Simulation summary

| Formula | Symmetry | Theory | Net magnetic moment [μB per atom] |
|---|---|---|---|
| BeAu<sub>2</sub> | I4/mmm, tetragonal | DFT (PBE) | 0.00 |